First-principles data

compound & system & theory & smallest bond length d(O–Ru) [Å] & maximum O–Ru bond length [Å] & length of the O-B bond to the adsorbed species [Å] \\
\hline
Ru(0001) with a quarter monolayer of atomic oxygen adsorbed at hcp hollows in a (2×2) arrangement & surface O atom (bonded to 3 Ru, and to B of the adsorbate; 0.1 Å above the adsorbate-free surface's top heavy atom) beside intact adsorbed BMe3, coverage 0.99 × 10¹⁴ cm⁻² & r²SCAN+rVV10 & 2.04 & 2.08 & 1.64 \\